Calculated properties

| Formula | Symmetry | Theory | Result |
|---|---|---|---|
| Sr₂YbSbBr₃ | P4/mmm, no. 123 | r2SCAN+rVV10 | m_h* (∥ c) 14 m_0 |
| LaIrC | P4₂/mmc, no. 131 | r2SCAN | La 5d contribution to N(E_F) in states per eV per La atom 0.30; La 4f contribution to N(E_F) in states per eV per La atom 0.043; Ir 5d contribution to N(E_F) in states per eV per Ir atom 0.42; C 2p contribution to N(E_F) in states per eV per C atom 0.20 |
| La₄AuC | C2/c, no. 15 | r2SCAN | ΔH_f -0.34 eV/atom |
| Ca₃Cu₂Zn₇ | R3̄m, no. 166 | r2SCAN | first-neighbor distance r(Cu–Zn) 2.54 angstrom; Zn–Zn nearest-neighbor distance 2.69 angstrom; first-neighbor distance r(Ca–Cu) 3.11 angstrom; first-neighbor distance r(Ca–Zn) 3.16 angstrom |
| La₃Co₂(CN)₂N | I4/mmm, no. 139 | r2SCAN | optical reflectivity R at 450 nm 37 %; optical reflectivity R at 550 nm 37 %; optical reflectivity R at 633 nm 37 %; optical reflectivity R at 650 nm 37 % |
| CdSb2F8 | C2/m | r2SCAN+rVV10 | Cd 4d PDOS per atom integrated over occupied states 9.9; DOS-weighted average of E − E_VBM over occupied Cd 4d states -5.99 eV; Sb 5s PDOS per atom integrated over occupied states 1.7; DOS-weighted average of E − E_VBM over occupied Sb 5s states -4.94 eV; Sb 5p PDOS per atom integrated over occupied states 1.1; DOS-weighted average of E − E_VBM over occupied Sb 5p states -3.81 eV |
| RbBaScSi₃O₉ | P2₁/c, no. 14 | r2SCAN | first-neighbor distance r(Si–O) 1.59 angstrom; first-neighbor distance r(Sc–O) 2.05 angstrom; first-neighbor distance r(Ba–O) 2.65 angstrom; first-neighbor distance r(Rb–O) 2.98 angstrom |
| NbCr₂B₄ | Immm, no. 71 | r2SCAN | largest sphere-integrated spin magnetic moment 1.70 μB |
| ordered Sr₁.₅Ca₀.₅Sb | Immm, no. 71 | r2SCAN+rVV10 | absorptance averaged over the solar spectrum in the opaque limit 68 %; visible light transmission (VLT) through a 10 nm film 55 %; hyperbolic window width 0.00 eV; ⟨ε_2^inter⟩ (800–2500 nm) 3.7 |
| Y₂Cu₂O₅ | C2/m, no. 12 | HSE06 | magnitude of the largest Cu magnetic moment within atomic spheres 0.66 μB |
| MgNiO2 | P4/mmm | r2SCAN+U | dE_g/dP 7.0 meV/GPa; computed volumetric deformation potential of the energy gap -1.32 eV; computed volume deformation potential of the minimum direct band gap -1.40 eV; volume scaling exponent of the magnetic moment 0.11; bulk modulus −V(∂P/∂V) 189 GPa |
| Mg₃ZrPd₄ | P4/mmm, no. 123 | r2SCAN | ε_2^inter(0.5 eV) 118; ε_2^inter(0.75 eV) 55; ε_2^inter(1 eV) 30; ε_2^inter(1.25 eV) 21; ε_2^inter(1.5 eV) 14; ε_2^inter(2 eV) 10 |